{"compound": "MgZn3S3Se", "space_group": "Cm", "method": "HSE", "calculated E_gap [eV]": 3.19}
{"compound": "IrCo2Ni", "space_group": "I4/mmm", "method": "GGA-PBEsol", "calculated E_gap [eV]": 0.00}
{"compound": "NaHg2GaS4", "space_group": "I-42m", "system": "+0.75% biaxial strain in the (001) plane", "method": "HSE", "calculated E_gap [eV]": 1.70}
{"compound": "MgZn3Se4", "space_group": "Cm", "system": "Cm order with 46% unlike pairs", "method": "r²SCAN", "calculated E_gap [eV]": 2.16}
{"compound": "SrO2", "space_group": "Pnma", "system": "-0.8% biaxial strain in the (001) plane", "method": "GGA-PBEsol", "calculated E_gap [eV]": 2.56}
{"compound": "CoCuAl", "space_group": "I4mm", "method": "OFR2", "calculated E_gap [eV]": 0.00}
{"compound": "Be3HgZn3Te7", "space_group": "R3m", "method": "HSE", "calculated E_gap [eV]": 1.80}
{"compound": "HfCo2Ga", "space_group": "Fm-3m", "method": "PBEsol+SOC", "calculated E_gap [eV]": 0.00}